DFT results

Q: What does r²SCAN give for the (0001) surface of Zr₅GaSn₃ [#193]?
A: The work function is 3.49 eV.

Task: estimate the r²SCAN result for the (110) surface of B2 MnNi [Pm-3m].
Answer: work function 4.59 eV

Q: What does r²SCAN give for the (110) surface of TcFeAl [#107]?
A: The work function is 4.65 eV.

Task: estimate the r²SCAN result for the (010) surface of Y2Ni3Si5 [Ibam] (no spin).
Answer: work function 4.31 eV